Mo3Al (Fm-3m) by DFT (PBEsol) -> density of electronic states g(E) within roughly 0.2 eV on either side of the Fermi level 0.820 states/eV per atom, average v_F 4.444 10⁵ m/s